Computed values

r²SCAN run on PbLa2Te4 [I-42d] finished: magnetic moment per atom = 0.00 μB per atom
r²SCAN run on PaPt2Al [P63/mmc] finished: computed band gap = 0.00 eV
r²SCAN run on Zr2CuAl5 [Pbam] finished: bulk modulus = 116 GPa
r²SCAN run on Zr2CuGa3 (40-1) surface [Cm] finished: specific surface energy = 1.74 J m⁻²